Crystal, Case, Theory, Remark, Ea (relative to the adsorbed state) [eV], TS energy vs. separated reactants [eV], Reverse activation barrier measured from the adsorbed final state [eV], "Overall activation energy, largest rise from any state to a later one, with desorption included [eV]"
α-cristobalite SiO2(101) with 4.9 single Si-OH groups per nm², "reaction O-Ni(acac)* + H2S → O-Ni(SH)* + Hacac (co-reactant's ligand exchange; following O-H* + Ni(acac)2 → O-Ni(acac)* + Hacac; the grafted Ni is bonded to one O and one OH of the surface), 1.63 nm² slab cell", RPBE//r2SCAN+rVV10, r2SCAN+rVV10 missed its lab check on barriers, 0.18, 0.27, 0.15, 0.27